Relaxed structures from a DFT study of F on O's site next to interstitial H in SnO (P4/nmm)

They can include metastable forms, forms that only their symmetry keeps from distorting, and reference structures, such as a clean host or a free molecule. Many lattices were held, and may come from another functional. Learned potentials proposed many of the starting structures, and made any amorphous part.

A supercell with the defect (1 F, 1 H, 35 O and 36 Sn atoms, charge +2), relaxed in r2SCAN:
73
Lattice="-3.8079 3.8079 -9.8774 11.4238 0 0 -3.8079 -11.4238 0" pbc="T T T"
O 2.946 -6.611 -9.858
O 3.011 -2.98 -9.874
O 0.931 2.906 -9.867
O -0.979 -6.591 -9.843
O -0.985 -2.904 -9.82
O 1.029 -1.059 -9.847
O 6.654 0.989 -9.845
O -6.179 -4.864 -9.257
Sn -2.78 -6.672 -8.687
Sn 0.941 -6.626 -8.739
Sn 0.993 -2.909 -8.716
Sn -2.887 -2.808 -8.711
Sn -2.836 0.903 -8.723
Sn 0.993 0.945 -8.721
Sn 4.719 1.042 -8.742
Sn 4.579 -6.948 -8.553
Sn 4.734 -2.586 -8.638
H -5.534 -4.828 -8.513
Sn -4.714 -8.577 -6.09
Sn 2.837 -8.574 -6.054
Sn -0.984 -8.545 -6.089
Sn -0.959 -4.734 -6.085
Sn -0.943 -0.971 -6.078
Sn 2.856 -0.962 -6.103
Sn 6.655 -0.912 -6.071
Sn 2.903 -4.783 -6.036
Sn 6.641 -4.759 -6.025
O 4.789 -8.586 -4.983
O -2.894 -4.73 -4.95
O 6.633 -2.828 -4.952
O -0.92 0.935 -4.954
O 2.83 0.954 -4.993
O -2.834 -8.553 -4.884
O 0.904 -8.548 -4.945
O -4.752 -6.677 -4.927
O 2.865 -6.702 -4.87
O -0.971 -6.612 -4.946
O 0.98 -4.763 -4.949
O -0.962 -2.87 -4.898
O 2.898 -2.87 -4.933
O 0.968 -0.999 -4.946
O 4.752 -0.917 -4.932
O 8.567 -0.928 -4.913
O 6.651 0.992 -4.879
O 4.781 -4.798 -4.82
Sn 0.925 -6.657 -3.789
Sn 4.789 -6.722 -3.759
Sn -2.854 -6.632 -3.777
Sn 0.972 -2.867 -3.785
Sn -2.875 -2.839 -3.778
Sn 4.769 -2.828 -3.766
Sn 0.97 0.926 -3.789
Sn 4.713 0.965 -3.786
Sn 8.595 0.971 -3.795
Sn 6.572 -8.562 -1.22
Sn 2.782 -8.543 -1.179
Sn -0.962 -4.663 -1.194
Sn 6.658 -4.739 -1.194
Sn 2.896 -1.127 -1.224
Sn 10.482 -0.966 -1.184
Sn 6.632 -0.904 -1.188
Sn -0.984 -8.382 -1.141
Sn 2.897 -4.834 -1.143
F -0.948 -10.592 -0.083
O 4.765 -8.566 -0.13
O 6.615 -2.793 -0.081
O 0.812 -8.565 -0.012
O -1.029 -6.517 -0.042
O 0.968 -4.746 -0.031
O 8.505 -4.638 -0.029
O 2.934 -2.93 -0.02
O 1.005 -1.011 -0.035
O 8.567 -0.874 -0.031

A supercell with the defect (1 F, 1 H, 35 O and 36 Sn atoms, charge +2), relaxed in HSE06:
73
Lattice="-3.8079 3.8079 -9.8774 11.4238 0 0 -3.8079 -11.4238 0" pbc="T T T"
O -0.976 -6.592 -9.85
O 2.939 -6.611 -9.856
O 3.011 -2.983 -9.871
O 0.944 2.896 -9.869
O -0.985 -2.896 -9.822
O 1.031 -1.057 -9.849
O 6.65 0.985 -9.846
O -6.168 -4.871 -9.271
Sn -2.767 -6.676 -8.697
Sn 0.937 -6.631 -8.744
Sn 0.989 -2.901 -8.72
Sn -2.88 -2.802 -8.714
Sn -2.84 0.904 -8.727
Sn 0.997 0.945 -8.725
Sn 4.721 1.035 -8.745
Sn 4.573 -6.95 -8.565
Sn 4.734 -2.589 -8.646
H -5.537 -4.834 -8.522
Sn -4.718 -8.576 -6.082
Sn -0.981 -8.547 -6.079
Sn -0.962 -4.734 -6.079
Sn -0.945 -0.965 -6.071
Sn 2.856 -0.959 -6.091
Sn 6.652 -0.914 -6.065
Sn 2.832 -8.571 -6.047
Sn 2.896 -4.777 -6.032
Sn 6.642 -4.761 -6.021
O 4.784 -8.583 -4.983
O -2.895 -4.732 -4.95
O 6.632 -2.832 -4.953
O -0.925 0.938 -4.95
O 2.832 0.954 -4.986
O -2.834 -8.554 -4.888
O 0.905 -8.547 -4.941
O -4.753 -6.676 -4.927
O 2.859 -6.698 -4.874
O -0.971 -6.611 -4.946
O 0.976 -4.759 -4.95
O -0.966 -2.867 -4.904
O 2.896 -2.87 -4.931
O 0.966 -0.996 -4.946
O 4.753 -0.92 -4.929
O 8.563 -0.927 -4.914
O 6.648 0.994 -4.887
O 4.778 -4.799 -4.829
Sn 0.924 -6.652 -3.797
Sn 4.783 -6.717 -3.771
Sn -2.856 -6.635 -3.785
Sn 0.967 -2.864 -3.795
Sn -2.876 -2.839 -3.788
Sn 4.768 -2.834 -3.776
Sn 0.968 0.931 -3.793
Sn 4.716 0.964 -3.791
Sn 8.588 0.972 -3.805
Sn 6.564 -8.559 -1.209
Sn 2.787 -8.537 -1.173
Sn -0.959 -4.665 -1.185
Sn 6.659 -4.739 -1.186
Sn 2.899 -1.133 -1.214
Sn 10.477 -0.971 -1.177
Sn 6.637 -0.914 -1.182
Sn -0.965 -8.372 -1.134
Sn 2.896 -4.826 -1.135
F -0.934 -10.609 -0.082
O 4.762 -8.561 -0.124
O 6.621 -2.8 -0.077
O 0.82 -8.56 -0.008
O -1.021 -6.516 -0.039
O 0.97 -4.739 -0.028
O 8.506 -4.646 -0.025
O 2.935 -2.926 -0.012
O 0.997 -1.012 -0.035
O 8.567 -0.879 -0.024

A supercell with the defect (1 F, 1 H, 35 O and 36 Sn atoms, charge +2), relaxed in PBEsol:
73
Lattice="-3.8079 3.8079 -9.8774 11.4238 0 0 -3.8079 -11.4238 0" pbc="T T T"
O 2.952 -6.607 -9.869
O 0.93 2.908 -9.873
O -0.973 -6.59 -9.848
O -0.984 -2.909 -9.819
O 1.028 -1.06 -9.842
O 6.655 0.988 -9.839
O -6.174 -4.858 -9.22
Sn -2.778 -6.669 -8.688
Sn 0.948 -6.62 -8.737
Sn 0.996 -2.915 -8.71
Sn -2.889 -2.814 -8.706
Sn -2.834 0.904 -8.713
Sn 0.995 0.946 -8.715
Sn 4.715 1.039 -8.737
Sn 4.739 -2.582 -8.631
Sn 4.582 -6.953 -8.545
H -5.512 -4.826 -8.469
Sn -4.712 -8.571 -6.097
Sn 2.834 -8.574 -6.063
Sn -0.988 -8.546 -6.095
Sn -0.956 -4.732 -6.097
Sn -0.947 -0.973 -6.088
Sn 2.849 -0.965 -6.113
Sn 6.659 -0.909 -6.084
Sn 2.901 -4.78 -6.041
Sn 6.638 -4.762 -6.027
O 4.787 -8.581 -4.987
O -2.893 -4.734 -4.956
O 6.634 -2.829 -4.959
O -0.924 0.939 -4.962
O 2.825 0.95 -4.992
O 0.902 -8.554 -4.943
O -2.834 -8.55 -4.876
O 2.86 -6.702 -4.872
O 6.669 -6.674 -4.919
O -0.969 -6.611 -4.95
O 0.979 -4.761 -4.947
O -0.965 -2.872 -4.899
O 2.895 -2.865 -4.929
O 0.961 -1 -4.945
O 4.754 -0.917 -4.942
O 8.568 -0.928 -4.908
O 6.653 0.992 -4.88
O 4.778 -4.798 -4.815
Sn 0.922 -6.657 -3.78
Sn -2.851 -6.627 -3.766
Sn 0.967 -2.867 -3.773
Sn -2.877 -2.842 -3.77
Sn 4.769 -2.822 -3.759
Sn 0.964 0.923 -3.781
Sn 4.712 0.962 -3.781
Sn 8.596 0.975 -3.789
Sn 4.783 -6.724 -3.748
Sn 6.584 -8.562 -1.232
Sn 2.784 -8.541 -1.194
Sn -0.958 -4.659 -1.202
Sn 6.656 -4.748 -1.202
Sn 2.895 -1.133 -1.237
Sn 10.483 -0.968 -1.191
Sn 6.636 -0.901 -1.198
Sn -0.999 -8.39 -1.139
Sn 2.898 -4.836 -1.146
F -0.961 -10.589 -0.094
O 4.77 -8.564 -0.139
O 6.615 -2.794 -0.086
O 0.813 -8.57 -0.019
O 6.822 -6.783 0
O -1.03 -6.516 -0.042
O 0.97 -4.748 -0.027
O 8.51 -4.635 -0.041
O 2.934 -2.932 -0.017
O 1.006 -1.015 -0.04
O 8.571 -0.875 -0.029

A supercell with the defect (1 F, 1 H, 35 O and 36 Sn atoms, charge +2), relaxed in RPBE:
73
Lattice="-3.8079 3.8079 -9.8774 11.4238 0 0 -3.8079 -11.4238 0" pbc="T T T"
O 3.035 -2.998 -9.872
O 0.911 2.939 -9.863
O -0.974 -6.572 -9.809
O -0.985 -2.931 -9.811
O 1.039 -1.083 -9.82
O 6.65 0.983 -9.812
O -6.185 -4.845 -9.181
Sn -2.795 -6.649 -8.65
Sn 0.967 -6.603 -8.715
Sn 1.013 -2.947 -8.686
Sn -2.899 -2.821 -8.689
Sn -2.825 0.897 -8.685
Sn 0.995 0.949 -8.691
Sn 4.699 1.044 -8.713
Sn 4.742 -2.572 -8.603
Sn 4.592 -6.964 -8.529
H -5.492 -4.825 -8.473
Sn -4.696 -8.568 -6.123
Sn 2.821 -8.587 -6.083
Sn -0.993 -8.537 -6.115
Sn 2.921 -4.783 -6.064
Sn -0.962 -4.729 -6.124
Sn -0.946 -0.981 -6.111
Sn 2.846 -0.971 -6.145
Sn 6.664 -0.892 -6.103
Sn 6.633 -4.766 -6.038
O 4.791 -8.592 -5.014
O 0.989 -4.759 -4.965
O -2.902 -4.731 -4.953
O 6.633 -2.815 -4.97
O 4.75 -0.905 -4.953
O -0.905 0.94 -4.975
O 2.813 0.945 -5.012
O 0.888 -8.554 -4.934
O -2.824 -8.542 -4.855
O 2.861 -6.713 -4.875
O 6.672 -6.686 -4.906
O -0.967 -6.596 -4.945
O -0.971 -2.881 -4.891
O 2.91 -2.867 -4.926
O 0.96 -1.018 -4.947
O 8.575 -0.919 -4.898
O 4.784 -4.804 -4.781
O 6.649 0.997 -4.846
Sn 0.923 -6.648 -3.758
Sn 0.974 -2.878 -3.752
Sn 0.968 0.914 -3.76
Sn 4.693 0.96 -3.752
Sn 8.609 0.986 -3.764
Sn 4.783 -6.745 -3.721
Sn -2.849 -6.619 -3.732
Sn 4.778 -2.812 -3.734
Sn 8.542 -2.838 -3.743
Sn 6.617 -8.565 -1.275
Sn 2.896 -1.139 -1.272
Sn 2.78 -8.551 -1.217
Sn -1.025 -8.384 -1.177
Sn 2.912 -4.853 -1.161
Sn 6.645 -4.754 -1.227
Sn -0.962 -4.647 -1.226
Sn -0.938 -0.976 -1.211
Sn 6.625 -0.876 -1.211
F -1.012 -10.57 -0.153
O 4.787 -8.572 -0.174
O -1.043 -6.507 -0.057
O 8.491 -4.624 -0.051
O 6.594 -2.778 -0.106
O 6.79 -10.412 -0.013
O 0.787 -8.573 -0.033
O 0.977 -4.75 -0.031
O 2.954 -2.942 -0.022
O 1.012 -1.038 -0.048
O 8.572 -0.863 -0.022
